DFT results

Ga2B2P3Sb (space group P3m1) by vdW-DF3-opt1 -> calculated band gap 0.00 eV
W2IrPt (space group Pmm2), 1 + 1 superlattice by LAK -> energy of formation -0.26 eV per atom
BaSrMgZnN (space group Pmmm), periodic 3/3 multilayer by PET-MAD-S 1.6 (machine-learned potential) -> volume 25.9 Å³ per atom
CoGaGe (space group Pnma) by PET-OMat-S (machine-learned potential) -> volume 14.9 Å³ per atom
SnMgSeTe (space group P63mc) by HSE -> energy of formation -0.71 eV per atom
MoSi2-type Au2Al by HSE -> volume 16.4 Å³ per atom
Ba2RuNbO6 (space group Fm-3m) by r²SCAN -> calculated band gap 0.00 eV
TaS2, two-dimensional (2D) nanosheet, bilayer, 0° twist, S atop S by r2SCAN+D3(BJ) -> density of states within about 0.2 eV of the Fermi level 0.760 states/eV per atom, binding energy of the two layers 0.288 J/m²